Calculated properties

crystal & symmetry & system & functional & remark & computed blueshift of the optical absorption onset from the electronic band gap [eV] & refractive index at a wavelength of 589 nm & Δn(589 nm) \\
\hline
CuAu-ordered Ga2AsP & - & gap: HSE06, wavelength: 589, thickness: 500 & an independent-particle absorption spectrum (r²SCAN, shifted to HSE06's gap) & - & 0.14 & 3.54 & 0.014 \\
ScSbTe3 & R3m & gap: HSE06, wavelength: 589, thickness: 500 & an independent-particle absorption spectrum (r²SCAN, shifted to HSE06's gap) & - & 0.08 & 4.70 & 0.234 \\
Ta2Mn2Mg2O9 & P-3c1 & gap: HSE06, wavelength: 589, thickness: 500 & an independent-particle absorption spectrum (r²SCAN, shifted to HSE06's gap) & - & 0.27 & 2.05 & 0.061 \\
Y2CS & R-3m & gap: HSE06, wavelength: 589, thickness: 500 & an independent-particle absorption spectrum (r²SCAN, shifted to HSE06's gap) & - & 0.31 & 3.17 & 0.292 \\
PdNd2O4 & Cmce & gap: HSE06, wavelength: 589, thickness: 500 & an independent-particle absorption spectrum (r²SCAN, shifted to HSE06's gap) & 4f levels left out & 0.81 & 2.88 & 1.074 \\
NiCu2SiO5 & C2/m & gap: HSE06, wavelength: 589, thickness: 500 & an independent-particle absorption spectrum (r²SCAN+U, shifted to HSE06's gap) & - & 0.06 & 1.96 & 0.065 \\
ZnCd7Cu16Si8S32 & Cm & gap: HSE06, wavelength: 589, thickness: 500 & an independent-particle absorption spectrum (r²SCAN, shifted to HSE06's gap) & - & 0.20 & 2.60 & 0.063 \\
PbSi23Se48 & C2 & gap: HSE06, wavelength: 589, thickness: 500 & an independent-particle absorption spectrum (r²SCAN, shifted to HSE06's gap) & - & 0.24 & 2.47 & 0.415 \\
LiSrSb & Pnma & gap: HSE06, wavelength: 589, thickness: 500 & an independent-particle absorption spectrum (r²SCAN, shifted to HSE06's gap) & - & 0.58 & 3.62 & 0.048 \\
La2NBr2F & Ibam & gap: G0W0, wavelength: 589, thickness: 500 & an independent-particle absorption spectrum (r²SCAN, shifted to G0W0's gap) & - & 0.83 & 2.08 & 0.061 \\
TlNdSe2 & R-3m & gap: HSE06, wavelength: 589, thickness: 500 & an independent-particle absorption spectrum (r²SCAN, shifted to HSE06's gap) & 4f levels left out & 0.83 & 3.00 & 0.038 \\